Calculated properties

a CuInP2S6-type monolayer of CuAlP2S6, in a form with the mobile ion in the middle plane, moved towards the phosphorus, on the polar form's lattice by r2SCAN (remark: not checked against measurements) → relative energy (polar phase taken as zero) 213.83 meV per 10-atom cell
monolayer AgGaP2S6 in the CuInP2S6 structure, undistorted form, cell fixed to the polar phase by r²SCAN+rVV10 (remark: not checked against measurements; it has no polar well) → relative energy (polar phase taken as zero) 0.0 meV per 10-atom cell
a CuInP2S6-type monolayer of AgAlP2S6, in a form with no polar shift, on the polar form's lattice by PBEsol (remark: not checked against measurements; it has no polar well) → relative energy (polar phase taken as zero) 0.0 meV per 10-atom cell
monolayer CuLaP2S6 in the CuInP2S6 structure, antipolar ordering by rows (alternate rows reversed), polar-phase lattice by LDA (remark: not checked against measurements) → relative energy (polar phase taken as zero) -251.50 meV per 10-atom cell